DFT results

a Ga dangling bond (backed by three As) with Mg in place of the Ga near the interface of Al2O3 on In0.5Ga0.5As(110), 0.8 Å into the In0.5Ga0.5As from interface 2, the lower (110) face of In0.5Ga0.5As against Al2O3; HSE06 hybrid DFT (remark: one site in one model; a hybrid's energy for a metal is a doubtful reference; not checked against measurements); passivation reaction energy (negative if exothermic) exchanging atoms with hcp Mg and α-Ga (Fermi level at mid-gap of In0.5Ga0.5As) -0.28 eV